{"formula": "TaCoNi2", "sg": "Fmmm", "xc": "r²SCAN+rVV10", "remark": "doubtful: a missing or small moment may come from starting with too little spin, or none", "density of states within about 0.4 eV of the Fermi energy [states/eV per atom]": 1.047}
{"formula": "GaAl₆N₄As₃", "sg": "R3m, #160", "xc": "DFT (LDA)", "density of states within about 0.4 eV of the Fermi energy [states/eV per atom]": 0.183}